First-principles data

Rh6Ca2SrP6 (Immm, #71); r²SCAN; states at the Fermi level per eV per atom of its element (Sr 4d): 0.32; states at the Fermi level per eV per atom of its element (Ca 3d): 0.32; states at the Fermi level per eV per atom of its element (Rh 4d): 0.75; states at the Fermi level per eV per atom of its element (P 3p): 0.37
Al3Mn (P42/mnm, #136); r²SCAN; states at the Fermi level per eV per atom of its element (Mn 3d): 0.20; states at the Fermi level per eV per atom of its element (Al 3p): 0.054
Ba4Se2IBr (P2/m); r²SCAN+rVV10; states at the Fermi level per eV per atom of its element (Ba 5d): 0.84; states at the Fermi level per eV per atom of its element (Se 4p): 0.037; states at the Fermi level per eV per atom of its element (I 5p): 0.040; states at the Fermi level per eV per atom of its element (Br 4p): 0.041
IrZrSc2 (Pnma, #62); r²SCAN; states at the Fermi level per eV per atom of its element (Sc 3d): 0.93; states at the Fermi level per eV per atom of its element (Zr 4d): 1.35; states at the Fermi level per eV per atom of its element (Ir 5d): 0.27
AgSmSi (P-62m, #189); r²SCAN; states at the Fermi level per eV per atom of its element (Sm 5d): 0.21; states at the Fermi level per eV per atom of its element (Ag 4d): 0.021; states at the Fermi level per eV per atom of its element (Si 3p): 0.12
Al2Pt9Co (P4/mmm, #123); r²SCAN; states at the Fermi level per eV per atom of its element (Co 3d): 0.42; states at the Fermi level per eV per atom of its element (Pt 5d): 0.76; states at the Fermi level per eV per atom of its element (Al 3p): 0.086
PtNiLa3 (C2/m, #12); r²SCAN; states at the Fermi level per eV per atom of its element (La 5d): 0.97; states at the Fermi level per eV per atom of its element (La 4f): 0.10; states at the Fermi level per eV per atom of its element (Ni 3d): 0.35; states at the Fermi level per eV per atom of its element (Pt 5d): 0.15
PdNi2Nb8Sb4 (I-42m, #121); r²SCAN; states at the Fermi level per eV per atom of its element (Nb 4d): 0.91; states at the Fermi level per eV per atom of its element (Ni 3d): 0.84; states at the Fermi level per eV per atom of its element (Pd 4d): 0.23; states at the Fermi level per eV per atom of its element (Sb 5s): 0.006; states at the Fermi level per eV per atom of its element (Sb 5p): 0.14
ZnWNbTi (P4mm, #99); r²SCAN; states at the Fermi level per eV per atom of its element (Ti 3d): 0.86; states at the Fermi level per eV per atom of its element (Nb 4d): 1.12; states at the Fermi level per eV per atom of its element (W 5d): 0.76; states at the Fermi level per eV per atom of its element (Zn 3d): 0.023
Ag6LaCa5 (Cmmm, #65); r²SCAN; states at the Fermi level per eV per atom of its element (Ca 3d): 0.63; states at the Fermi level per eV per atom of its element (La 5d): 1.71; states at the Fermi level per eV per atom of its element (La 4f): 0.14; states at the Fermi level per eV per atom of its element (Ag 4d): 0.042
K8PaO6 (R-3); r²SCAN+rVV10; states at the Fermi level per eV per atom of its element (Pa 6d): 0.004; states at the Fermi level per eV per atom of its element (Pa 5f): 0.015; states at the Fermi level per eV per atom of its element (O 2p): 0.017
GaNi6Hf (P4/mmm, #123); r²SCAN; states at the Fermi level per eV per atom of its element (Hf 5d): 0.11; states at the Fermi level per eV per atom of its element (Ni 3d): 0.65; states at the Fermi level per eV per atom of its element (Ga 4s): 0.014; states at the Fermi level per eV per atom of its element (Ga 4p): 0.091
Tl2Po5 (C2/m, #12); r²SCAN+rVV10; states at the Fermi level per eV per atom of its element (Tl 6s): 0.053; states at the Fermi level per eV per atom of its element (Tl 6p): 0.083; states at the Fermi level per eV per atom of its element (Po 6p): 0.48
Au8Ca3Sb (R3m, #160); r²SCAN; states at the Fermi level per eV per atom of its element (Ca 3d): 0.24; states at the Fermi level per eV per atom of its element (Au 5d): 0.077; states at the Fermi level per eV per atom of its element (Sb 5s): 0.046; states at the Fermi level per eV per atom of its element (Sb 5p): 0.52
Ir2RhMg3Y3 (P-62m, #189); r²SCAN; states at the Fermi level per eV per atom of its element (Y 4d): 0.62; states at the Fermi level per eV per atom of its element (Rh 4d): 0.23; states at the Fermi level per eV per atom of its element (Ir 5d): 0.32
GaInZr4N2 (P-6m2, #187); r²SCAN; states at the Fermi level per eV per atom of its element (Zr 4d): 0.44; states at the Fermi level per eV per atom of its element (In 5s): 0.008; states at the Fermi level per eV per atom of its element (In 5p): 0.10; states at the Fermi level per eV per atom of its element (Ga 4s): 0.010; states at the Fermi level per eV per atom of its element (Ga 4p): 0.20; states at the Fermi level per eV per atom of its element (N 2p): 0.045
Ni4Ti4Si7 (I4/mmm, #139); r²SCAN; states at the Fermi level per eV per atom of its element (Ti 3d): 1.05; states at the Fermi level per eV per atom of its element (Ni 3d): 0.44; states at the Fermi level per eV per atom of its element (Si 3p): 0.16
Bi2Y2Cs2S (I4/mmm, #139); r²SCAN+rVV10; states at the Fermi level per eV per atom of its element (Y 4d): 0.11; states at the Fermi level per eV per atom of its element (Bi 6s): 0.005; states at the Fermi level per eV per atom of its element (Bi 6p): 0.75; states at the Fermi level per eV per atom of its element (S 3p): 0.052
Zn3PtPd2Zr3 (P-62m, #189); r²SCAN; states at the Fermi level per eV per atom of its element (Zr 4d): 1.01; states at the Fermi level per eV per atom of its element (Pd 4d): 0.14; states at the Fermi level per eV per atom of its element (Pt 5d): 0.17; states at the Fermi level per eV per atom of its element (Zn 3d): 0.010
BiRhY (P-62m, #189); r²SCAN; states at the Fermi level per eV per atom of its element (Y 4d): 0.38; states at the Fermi level per eV per atom of its element (Rh 4d): 0.57; states at the Fermi level per eV per atom of its element (Bi 6s): 0.071; states at the Fermi level per eV per atom of its element (Bi 6p): 0.28
AlHf4P (I422, #97); r²SCAN; states at the Fermi level per eV per atom of its element (Hf 5d): 0.42; states at the Fermi level per eV per atom of its element (Al 3p): 0.13; states at the Fermi level per eV per atom of its element (P 3p): 0.037
In3La5S (P-1, #2); r²SCAN; states at the Fermi level per eV per atom of its element (La 5d): 0.93; states at the Fermi level per eV per atom of its element (La 4f): 0.096; states at the Fermi level per eV per atom of its element (In 5s): 0.027; states at the Fermi level per eV per atom of its element (In 5p): 0.60; states at the Fermi level per eV per atom of its element (S 3p): 0.052
La4InBiO (Cmcm); r²SCAN+rVV10; states at the Fermi level per eV per atom of its element (La 5d): 0.86; states at the Fermi level per eV per atom of its element (La 4f): 0.11; states at the Fermi level per eV per atom of its element (In 5s): 0.017; states at the Fermi level per eV per atom of its element (In 5p): 0.58; states at the Fermi level per eV per atom of its element (Bi 6s): 0.007; states at the Fermi level per eV per atom of its element (Bi 6p): 0.084
Ag5Zn2Ga12 (C2/m); r²SCAN; states at the Fermi level per eV per atom of its element (Ag 4d): 0.053; states at the Fermi level per eV per atom of its element (Zn 3d): 0.008; states at the Fermi level per eV per atom of its element (Ga 4s): 0.078; states at the Fermi level per eV per atom of its element (Ga 4p): 0.28